Calculated properties

When Sc hopping between interstitial positions in NiAs-type ScTe (space group #194) (path: the easiest that leads in all three directions) is calculated with r²SCAN+rVV10 on a learned potential's paths, the migration energy for three-dimensional diffusion is 1.24 eV.
When Sr hopping between interstitial positions in Ru$_{2}$SrO$_{6}$ (space group #162) (ion charge: 2, path: the easiest that leads in all three directions) is calculated with r²SCAN on a learned potential's paths, the migration energy for three-dimensional diffusion is 3.14 eV.
When Br vacancy (V$_\text{Br}$) diffusion in Zn$_{2}$TeO$_{3}$Br$_{2}$ (space group #56) (ion charge: -1, path: the easiest that leads in all three directions) is calculated with r²SCAN+rVV10 on a learned potential's paths, the migration energy for three-dimensional diffusion is 3.87 eV.
When Ba vacancy (V$_\text{Ba}$) diffusion in CuBa$_{2}$O$_{3}$ (space group #71) (ion charge: 2, path: the easiest that leads in all three directions) is calculated with r²SCAN on a learned potential's paths, the migration energy for three-dimensional diffusion is 1.96 eV.
We ran r²SCAN on a learned potential's paths on N vacancy (V$_\text{N}$) diffusion in NiAs-type MoN (space group #194) (path: the easiest that leads in all three directions) and found that its migration energy for three-dimensional diffusion is 4.04 eV.
When In migration by the vacancy mechanism in In2S3 (space group R-3c) (charge: 3, path: the easiest that leads in all three directions) is calculated with r²SCAN on a learned potential's paths, the migration energy for three-dimensional diffusion is 1.19 eV.
We ran r²SCAN on a learned potential's paths on Ba migration by the vacancy mechanism in Ba3Sc2O5S (space group P4/mmm) (charge: 2, path: the easiest that leads in all three directions) and found that its migration energy for three-dimensional diffusion is 3.26 eV.
We ran r²SCAN on a learned potential's paths on Cu hopping between interstitial positions in hexagonal delafossite CuYO$_{2}$ (ion charge: 1, path: the easiest that leads in all three directions) and found that its migration energy for three-dimensional diffusion is 3.96 eV.
When Sn migration by the vacancy mechanism in β-Sn (space group I41/amd) (path: the easiest that leads in all three directions) is calculated with r²SCAN on a learned potential's paths, the migration energy for three-dimensional diffusion is 0.17 eV.
When Ba migration by the vacancy mechanism in BaAuAs (space group P63/mmc) (path: the easiest that leads in all three directions) is calculated with r²SCAN+rVV10 on a learned potential's paths, the migration energy for three-dimensional diffusion is 3.35 eV.
We ran r²SCAN on a learned potential's paths on O vacancy (V$_\text{O}$) diffusion in RuZnO$_{4}$ (space group #13) (ion charge: -2, path: the easiest that leads in all three directions) and found that its migration energy for three-dimensional diffusion is 1.54 eV.
We ran r²SCAN on a learned potential's paths on Ba migration by the interstitial mechanism in cubic BaZrO3 (space group Pm-3m) (charge: 2, path: the easiest that leads in all three directions) and found that its migration energy for three-dimensional diffusion is 1.41 eV.